Calculated properties

LaNi4Si in Cmmm, No. 65; r2SCAN; average DOS within approximately ±0.2 eV of the Fermi level 0.586 states/eV per atom; unscreened plasma energy averaged over polarisation directions 3.861 eV; ⟨ρλ⟩ (orientational average) 12.14 10⁻¹⁶ Ω m²
TiCoAgCu in P4mm, No. 99, pressurized to 4 GPa; OFR2; average DOS within approximately ±0.2 eV of the Fermi level 0.893 states/eV per atom; mean Fermi velocity ⟨vF⟩ 2.220 10⁵ m/s
LaCuSb in P63/mmc; LDA; average DOS within approximately ±0.2 eV of the Fermi level 0.842 states/eV per atom
Cu3SbTe4 in I-42m; AM05; average DOS within approximately ±0.2 eV of the Fermi level 0.407 states/eV per atom